Simulation summary

## Ti2Bi intermetallic [I4/mmm], (100) facet, 6.1 Å thick
GGA-PBEsol results
work function Φ: 4.08 eV

## thortveitite-type manganese(II) diarsenate(110), 15.7 Å thick
GGA-PBEsol results
remark: not the ground state; doubtful: the result may have an error that comes from the set-up or the analysis
maximum local spin moment: 4.295 Bohr magnetons

## magnesium cadmium zinc oxide (Mg2CdZn5O8) [P3m1], neutral Cd-site vacancy, 64-atom supercell
r²SCAN results
remark: doubtful: the moment doesn't fit the electron count, so bands are partly filled on this k-mesh
total magnetic moment per cell: 1.74 Bohr magnetons
maximum local spin moment: 0.772 Bohr magnetons

## B2K2Se7 [P-1], neutral B-on-Se antisite defect (site 3 of 4), 44-atom supercell
GGA-PBEsol results
total magnetic moment per cell: 1 Bohr magnetons
maximum local spin moment: 0.235 Bohr magnetons

## SrNi4Ga2 intermetallic [I4/mcm]
MACE-MPA-0 (machine-learned potential) results
G_Hill: 34.13 GPa
E_VRH: 91.46 GPa
elastic stiffness c11: 157.3 GPa
elastic stiffness c12: 52.61 GPa
elastic stiffness c13: 63.96 GPa
elastic stiffness c33: 185.6 GPa

## Mg2Ag3In intermetallic [P-3m1], (10-10) facet, 12.2 Å thick
PET-OMAD-S (machine-learned potential) results
surface formation energy: 0.95 J/m^2

## barium silver antimonide (BaAg3Sb2) [P-1], neutral N at an interstitial site, supercell size: 24 atoms, reference: pure elements
HSE06 results
remark: doubtful: it includes the strain energy of another functional's geometry
defect formation enthalpy ΔHf: 1.62 eV

## UPtSn intermetallic [P-62m], (10-10) facet, 6.3 Å thick
BLYP+SOC results
average DOS within approximately ±0.2 eV of the Fermi level: 1.979 states/eV per atom
maximum local spin moment: 2.247 Bohr magnetons
maximum absolute local orbital moment: 2.635 Bohr magnetons

## WMo intermetallic [Cmme], (010) facet, 8.9 Å thick
GGA-PBEsol results
surface formation energy: 3.32 J/m^2

## MnCo2Al3 intermetallic [P4/mmm], (110) facet, 4.0 Å thick
GGA-PBEsol results
work function Φ: 4.74 eV

## LaAg2Sn2 intermetallic [P4/nmm]
GGA-PBEsol results
average DOS within approximately ±0.4 eV of the Fermi level: 0.389 states/eV per atom

## CoCu3Al4 intermetallic [P4/mmm], substitutional Si impurity at the Al site (next to 6 Al and 8 Cu), 1 out of 16
GGA-PBEsol results
substitution energy E_sub: 0.85 eV

## Cs2AuCuSe2 [C2/m], (010) surface, 10.8 Å film
HSE06 results
VBM depth below vacuum: 2.75 eV

## yttrium copper phosphide (YCu4P2) [P42/mnm], (001) facet, 9.4 Å thick
r2SCAN+SOC results
average DOS within approximately ±0.2 eV of the Fermi level: 0.337 states/eV per atom

## copper zinc oxide (Cu2ZnO3) [Pmmn], (100) facet, 5.9 Å thick
MACE-MPA-0 (machine-learned potential) results
surface formation energy: 0.81 J/m^2

## Sr2Ca2Au [C2/m], Ba substituting for Sr, 1 in 12
PET-MAD-S 1.6 (machine-learned potential) results
remark: doubtful: the cells may differ in a second way, such as a distortion that only some of them made, so their differences needn't come from the stated change
substitution energy E_sub: 0.01 eV